First-principles data

* monoclinic Hf₂ON₂ (P2/c): r2SCAN meta-GGA mean Bader charge (Hf) 2.51 e, mean Bader charge (O) -1.42 e, mean Bader charge (N) -1.80 e
* orthorhombic ZnSeO₃ (Pnma): r2SCAN meta-GGA electron density of states mass 1.6 m_e, effective density of conduction states at 300 K 5e+19 per cm³, distance to the next conduction band 0.00 eV, hole mass 2.7 m_e, hole density of states mass 4.2 m_e, effective density of valence states at 300 K 2.1e+20 per cm³
* trigonal AgAlSe₂ (P3m1): r2SCAN meta-GGA mean Bader charge (Ag) 0.37 e, mean Bader charge (Al) 2.22 e, mean Bader charge (Se) -1.29 e
* Sc7Zr2 (Cmcm): r2SCAN meta-GGA volume 24.4 Å³/atom